* a-Al$_{2}$O$_{3}$ with a surface OH coverage of 7.2 per nm², reaction O-[C3H9Si]* + AlMe3 → O-AlMe2* + [C3H9Si]Me (AlMe3 = trimethylaluminium) at a full inhibitor layer of (dimethylamino)trimethylsilane (bound by SiMe3(NMe2) + H* → SiC3H9* + C2H7N; 2.7 per nm²), 1.11 nm² cell: optB88-vdW//r2SCAN+rVV10 (remark: not checked against measurements; one patch of a glass that a learned potential made; the slab has a lower form) transition-state level, with the zero of energy at the separated reactants 0.49 eV, E$_{a}$ from the adsorbed state 1.38 eV, energy of the adsorbed products relative to the separated reactants -0.71 eV, ΔE$_{r}$ for non-interacting reactants going to non-interacting products 0.07 eV
* a-SiO$_{2}$ with a surface OH coverage of 4.1 per nm², reaction O-[C5H13O2Si]* + MoF6 → O-MoF5* + [C5H13O2Si]F at a full inhibitor layer of trimethoxy(propyl)silane (bound by Si(nPr)(OMe)3 + H* → SiC5H13O2* + CH4O; 2.8 per nm²), 1.45 nm² cell: rev-vdW-DF2//r2SCAN+rVV10 (remark: not checked against measurements; an unconfirmed saddle; one patch of a glass that a learned potential made; the slab has a lower form) transition-state level, with the zero of energy at the separated reactants 1.25 eV, E$_{a}$ from the adsorbed state 1.45 eV
* bare W(110) surface, reaction [C5H7O2]* + Mo(cht)(CO)3 → [C5H7O2]Mo(cht)(CO)2* + CO (Mo(cht)(CO)3 = tricarbonyl(cycloheptatriene)molybdenum) at a full inhibitor layer of acetylacetone (enol) (bound by Hacac → C5H7O2* + ½ H2; 2.7 per nm²), 1.48 nm² cell: rev-vdW-DF2//r2SCAN+rVV10 (remark: not checked against measurements; a spectator ligand has slipped on or left its metal; from a constrained structure, not a true saddle) transition-state level, with the zero of energy at the separated reactants 2.14 eV, E$_{a}$ from the adsorbed state 2.68 eV
* a-HfO$_{2}$ with a surface OH coverage of 6.7 per nm², reaction [C5H7O2]* + Hf(OtBu)4 → OtBu* + [C5H7O2]Hf(OtBu)3* (Hf(OtBu)4 = tetrakis(tert-butoxo)hafnium) at a full inhibitor layer of acetylacetone (enol) (bound by Hacac + OH* → C5H7O2* + H2O; 3.3 per nm²), less one molecule per cell,, 1.19 nm² cell: HSE06-D3(BJ)//r2SCAN+rVV10 (remark: not checked against measurements; an unconfirmed saddle; one patch of a glass that a learned potential made) transition-state level, with the zero of energy at the separated reactants 0.96 eV
* TiN(100) (clean surface), reaction [C4H9O3P]H* + MoCl5 → [C4H9O3P]MoCl4* + HCl at a full inhibitor layer of butylphosphonic acid (bound by BuPO3H2 → PC4H10O3* + ½ H2; 5.6 per nm²), less one molecule per cell,, 1.78 nm² cell: r2SCAN+rVV10 (remark: not checked against measurements; an unconfirmed saddle) transition-state level, with the zero of energy at the separated reactants -0.69 eV
* a-Si$_{3}$N$_{4}$ with an areal density of 4.3 per nm² for NH$_{2}$ and 4.3 per nm² for NH, reaction N-H* + Ru(PhEt)(Et-chd) → N-Ru(Et-chd)(PhEt·H)* (Ru(PhEt)(Et-chd) = (1-ethyl-1,4-cyclohexadiene)(ethylbenzene)ruthenium), 1.16 nm² cell: ωB97M-V//r2SCAN+rVV10 (remark: r2SCAN+rVV10 missed its lab check on barriers; a lower path may exist; crowded by its periodic images; its edge-sharing tetrahedra may be unusually reactive; one patch of a glass that a learned potential made; the reference surface relaxed to a lower form; the slab has a lower form) transition-state level, with the zero of energy at the separated reactants 1.29 eV
* bare Ru(0001) surface, reaction [C4H9N]H* + Hf(NMe2)4 → [C4H9N]Hf(NMe2)3* + HNMe2 (Hf(NMe2)4 = tetrakis(dimethylamido)hafnium) at a full inhibitor layer of butylamine (bound by BuNH2 → C4H10N* + ½ H2; 2.5 per nm²), 1.57 nm² cell: rev-vdW-DF2//r2SCAN+rVV10 (remark: not checked against measurements; an unconfirmed saddle) transition-state level, with the zero of energy at the separated reactants 0.31 eV, E$_{a}$ from the adsorbed state 1.14 eV
* bare Cu(111), reaction [CHO2]* + HfCl4 → Cl* + [CHO2]HfCl3* at a full inhibitor layer of HCOOH (bound by HCOOH → CHO2* + ½ H2; 6.7 per nm²), 1.48 nm² cell: optB88-vdW//r2SCAN+rVV10 (remark: not checked against measurements) transition-state level, with the zero of energy at the separated reactants -1.65 eV, E$_{a}$ from the adsorbed state 0.04 eV, energy of the adsorbed products relative to the separated reactants -2.09 eV
* bare Mo(110) surface, reaction [C6H17N2Si]* + MoO2(acac)2 → acac* + [C6H17N2Si]MoO2(acac)* (MoO2(acac)2 = bis(acetylacetonato)dioxomolybdenum) at a full inhibitor layer of bis(dimethylamino)dimethylsilane (bound by SiMe2(NMe2)2 → SiC6H17N2* + ½ H2; 2.0 per nm²), 1.54 nm² cell: r2SCAN+rVV10 (remark: not checked against measurements; from a constrained structure, not a true saddle) transition-state level, with the zero of energy at the separated reactants 2.46 eV
* amorphous Hf2Si2O5N2, reaction Si-N + NH3 → Si-NH2 + H-N of one molecule with one Si-N bond, at one 1.78 Å bond picked for a low transition state and for a low product, with the attacked Si bonded to 3 O and 1 N, and the leaving N to 3 Si at angles of 116° and 120° to the bond: PBE0-D3(BJ) on r2SCAN+rVV10 geometries (remark: barely checked against measurements; a learned potential made the glass; probably about 0.2 eV too low, to judge by coupled cluster on molecules; the search is unsure in glasses with a metal) energy of the transition state with respect to the separated reactants (free molecule and glass) 0.00 eV, activation energy E$_{a}$ from the lowest-energy pre-reaction state at the bond 0.25 eV